First-principles data

[r2SCAN+U] Mg3TiO4 [I4/mmm]: ΔEf = -2.85 eV per atom
[HSE06+D3] WMoSe2S2 [P-6m2]: ΔEf = -0.78 eV per atom
[r2SCAN+U] chromium(III) vanadate [Cc]: ΔEf = -2.33 eV per atom
[r2SCAN] HfCoAl2 [Cmcm]: ΔEf = -0.52 eV per atom
[HSE06] Cu2ZnSiSe3S [Cm]: ΔEf = -0.58 eV per atom
[r2SCAN] Sc3Si5 [Fdd2]: ΔEf = -0.62 eV per atom; vs measured: Sc3Si5 (AlB2 type, P6/mmm): formation enthalpy -569 kJ/mol (298 K)
[r2SCAN] trifluorosulfonium tetrafluoroborate [Pnma]: ΔEf = -2.36 eV per atom; vs measured: (SF3)(BF4) (phase not stated): formation enthalpy -2025 kJ/mol (298 K)
[r2SCAN] LuBiCl6 [R3]: ΔEf = -1.86 eV per atom